| Compound | Symmetry | System | Theory | V/N [Å³ per atom] |
|---|---|---|---|---|
| Li2ScYS4 | C2/m, no. 12 | - | MACE-MPA-0 (machine-learned potential) | 19.3 |
| In5P4As | I-4 | at 6 GPa | GFN1-xTB (tight binding) | 24.9 |
| YSc2AlN4 | Cm, no. 8 | - | DFT (PBEsol) | 11.4 |
| HgZnSSe | P3m1, no. 156 | +0.8% biaxial strain in the (0001) plane | PET-MAD-S 1.6 (machine-learned potential) | 24.6 |